amorphous InGaZnO4, reaction Ga-O + HF → Ga-F + H-O of one molecule with one Ga-O bond, at one 1.92 Å bond picked as typical, with the attacked Ga bonded to 5 O, and the leaving O to 1 Ga, 2 Zn and 1 In at angles of 102°, 105° and 109° to the bond / r2SCAN+rVV10 (remark: this method missed its lab check on reaction energies; a learned potential made the glass; other bonds change too; the search is unsure in glasses with a metal; the molecule falls apart with no barrier; the attacked bond doesn't fully break; includes a lasting rearrangement of the glass) / energy of reaction from the separated gas molecule and glass, negative when energetically favored -0.82 eV
OH-terminated α-cristobalite SiO2(101) with 4.9 single Si-OH groups per nm², band of the O-H stretch of OH bonded to Hf and Si (one mode per cell) at the reacting site before the step Hf-O-H* + HfCl4 → Hf-O-HfCl3* + HCl (earlier: HfCl4 binds at O-H and loses Cl as HCl, then H2O replaces the grafted group's Cl with OH, releasing HCl (three times)), in-plane cell area of 1.6 nm² / DFT (PBEsol) / mean internuclear distance r of the bonds taking part in the stretch 0.982 Å
Ru(η5-C5H5)2 adsorbed on clean Mo(110), molecular adsorption, coverage 0.89 nm⁻² / r2SCAN+rVV10 (remark: partly dissociated, with a bond stretched by over 18%) / E_def,surf 0.44 eV / adsorbate deformation energy 8.62 eV / interaction energy of the deformed adsorbate and surface -12.93 eV / nonlocal dispersion contribution to the adsorption energy -1.12 eV
clean Ru(0001) surface, reaction HfCpCl3 → Hf(C5H5)Cl2* + Cl* (HfCpCl3 = trichloro(cyclopentadienyl)hafnium) at a full inhibitor layer of aniline (bound by aniline → C6H6N* + ½ H2; 1.9 per nm²), less one molecule per cell,, A = 1.57 nm² per cell / optB88-vdW//r2SCAN+rVV10 (remark: not checked against measurements; an unconfirmed saddle) / transition-state energy relative to the separated reactants -2.27 eV / change in transition-state energy on inhibition, inhibited minus uninhibited, most favourable site on each surface 0.01 eV
amorphous Si3N4 with 4.3 NH2 and 4.3 NH per nm², tricarbonyl(trimethylenemethane)ruthenium adsorbed on a full inhibitor layer of 2,2,6,6-tetramethyl-3,5-heptanedione (enol) (bound by Hthd + NH2* → C11H19O2* + NH3; 1.7 per nm²), 1.16 nm² cell, gas at 10 Pa / transition-state theory on HSE06-D3(BJ)//r2SCAN+rVV10 (remark: not checked against measurements; one patch of a glass that a learned potential made; the slab has a lower form; with estimated vibrations) / log₁₀ of the equilibrium fractional surface coverage of the undissociated molecule at 250 °C, reactions excluded -9.6
c-HfO2 (100) slab in vacuum (Fm-3m, 6 cation layers), symmetry-restricted, without adsorbates / one-shot HSE06 on r2SCAN+rVV10 orbitals and geometries (remark: not checked against measurements; keeps its phase only while its symmetry is held; the k-mesh can miss a band edge) / ionisation energy (mean of both faces) 7.63 eV / χ (mean of both faces) 3.94 eV / calculated band gap Eg (counting any surface states) 3.7 eV